{"compound": "SrRu2Ga3", "space_group": "P6/mmm, No. 191", "method": "DFT (r2SCAN)", "volume [Å³ per atom]": 18.3}
{"compound": "RuAl5", "space_group": "P4/mmm", "method": "r2SCAN+rVV10", "volume [Å³ per atom]": 15.2}